| compound | functional | remark | VBO (film relative to the substrate) [eV] | CBO (film relative to the substrate) [eV] |
|---|---|---|---|---|
| C2/m BaBiO3(001) on P63/mmc Sc2O2S(0001) | r2SCAN+rVV10 with HSE06 band edges | - | 0.220 | -2.43 |
| rhombohedral CuAlO₂ (112̄0) deposited on TiO₂ (100) (P4₂/mnm) | r2SCAN+rVV10 with HSE06 band edges | - | 1.56 | 1.68 |
| PrNbO₄ (110) deposited on monoclinic BiVO₄ (110), fit 3 | r2SCAN+rVV10 with HSE06 band edges | 4f levels left out | -0.933 | 1.17 |
| cubic GeTe (100) deposited on MgWO₄ (010) | r2SCAN+rVV10 with HSE06 band edges | - | 3.53 | -1.01 |
| InPO₄ (001) deposited on GeSe (100) | r2SCAN+rVV10 with HSE06 band edges | - | -2.60 | 0.597 |
| MgI₂ (0001) deposited on CaMg₂As₂ (0001) | r2SCAN+rVV10 with HSE06 band edges | - | -3.58 | -1.28 |
| NdPdBi (110) deposited on Ge (110) | r2SCAN+rVV10 with HSE06 band edges | 4f levels left out | -0.106 | -0.564 |
| Ge₂As₂Te₅ (0001) deposited on InP (111)A, fit 2 | r2SCAN+rVV10 with HSE06 band edges | - | -0.0363 | -0.966 |
| KPrS₂ (0001) deposited on hexagonal MoTe₂ (0001), fit 2 | r2SCAN+rVV10 with HSE06 band edges | 4f levels left out | 0.660 | 2.53 |
| t-ZrO₂ (001) deposited on RbDyO₂ (0001) | r2SCAN+rVV10 with HSE06 band edges | 4f levels left out | -4.65 | -3.99 |
| BaCu₂O₂ (100) deposited on AlAs (110) | r2SCAN+rVV10 with HSE06 band edges | - | -0.0666 | 0.538 |
| InS (010) deposited on Bi₂O₂Te (101) | r2SCAN+rVV10 with HSE06 band edges | - | -1.87 | -0.186 |